First-principles data

| Formula | Space group | Method | Result |
|---|---|---|---|
| Sr₂PdInO₆ | P2₁/c | r2SCAN meta-GGA | partial DOS of Sr 4d states at EF per eV and Sr atom 0.074; partial DOS of Pd 4d states at EF per eV and Pd atom 1.34; partial DOS of In 5s states at EF per eV and In atom 0.010; partial DOS of In 5p states at EF per eV and In atom 0.019; partial DOS of O 2p states at EF per eV and O atom 0.63 |
| ScHfNiCu | F-43m | r2SCAN meta-GGA | partial DOS of Sc 3d states at EF per eV and Sc atom 0.51; partial DOS of Hf 5d states at EF per eV and Hf atom 0.86; partial DOS of Ni 3d states at EF per eV and Ni atom 0.42; partial DOS of Cu 3d states at EF per eV and Cu atom 0.11 |
| Sr₂Rh₄ZnSn₃ | P-4m2 | r2SCAN meta-GGA | partial DOS of Sr 4d states at EF per eV and Sr atom 0.36; partial DOS of Rh 4d states at EF per eV and Rh atom 0.43; partial DOS of Zn 3d states at EF per eV and Zn atom 0.010; partial DOS of Sn 5s states at EF per eV and Sn atom 0.051; partial DOS of Sn 5p states at EF per eV and Sn atom 0.42 |
| SrAgGaSn2 | I-4m2 | r2SCAN meta-GGA | partial DOS of Sr 4d states at EF per eV and Sr atom 0.15; partial DOS of Ag 4d states at EF per eV and Ag atom 0.043; partial DOS of Ga 4s states at EF per eV and Ga atom 0.12; partial DOS of Ga 4p states at EF per eV and Ga atom 0.15; partial DOS of Sn 5s states at EF per eV and Sn atom 0.032; partial DOS of Sn 5p states at EF per eV and Sn atom 0.27 |
| MgPdZnIn | Pmmm | r2SCAN meta-GGA | partial DOS of Pd 4d states at EF per eV and Pd atom 0.19; partial DOS of Zn 3d states at EF per eV and Zn atom 0.007; partial DOS of In 5s states at EF per eV and In atom 0.12; partial DOS of In 5p states at EF per eV and In atom 0.39 |
| Cu3Au-type Zr₃In | - | r2SCAN meta-GGA | partial DOS of Zr 4d states at EF per eV and Zr atom 0.78; partial DOS of In 5s states at EF per eV and In atom 0.013; partial DOS of In 5p states at EF per eV and In atom 0.19 |
| YHfAg₆ | Pmm2 | r2SCAN meta-GGA | partial DOS of Y 4d states at EF per eV and Y atom 0.68; partial DOS of Hf 5d states at EF per eV and Hf atom 1.41; partial DOS of Ag 4d states at EF per eV and Ag atom 0.046 |
| Hf₂InB | R-3m | r2SCAN meta-GGA | partial DOS of Hf 5d states at EF per eV and Hf atom 0.54; partial DOS of In 5s states at EF per eV and In atom 0.034; partial DOS of In 5p states at EF per eV and In atom 0.39; partial DOS of B 2p states at EF per eV and B atom 0.15 |
| ScNb4C4 | I4/m | r2SCAN meta-GGA | partial DOS of Sc 3d states at EF per eV and Sc atom 0.31; partial DOS of Nb 4d states at EF per eV and Nb atom 0.29; partial DOS of C 2p states at EF per eV and C atom 0.057 |
| HfZrPd₃ | C2/m | r2SCAN meta-GGA | partial DOS of Hf 5d states at EF per eV and Hf atom 0.87; partial DOS of Zr 4d states at EF per eV and Zr atom 0.98; partial DOS of Pd 4d states at EF per eV and Pd atom 0.18 |
| BaRhZn₂Ge | P4/mmm | r2SCAN meta-GGA | partial DOS of Ba 5d states at EF per eV and Ba atom 1.26; partial DOS of Rh 4d states at EF per eV and Rh atom 0.66; partial DOS of Zn 3d states at EF per eV and Zn atom 0.007; partial DOS of Ge 4s states at EF per eV and Ge atom 0.014; partial DOS of Ge 4p states at EF per eV and Ge atom 0.59 |
| Sc2AuZn | Pmmn | r2SCAN meta-GGA | partial DOS of Sc 3d states at EF per eV and Sc atom 0.39; partial DOS of Au 5d states at EF per eV and Au atom 0.041; partial DOS of Zn 3d states at EF per eV and Zn atom 0.006 |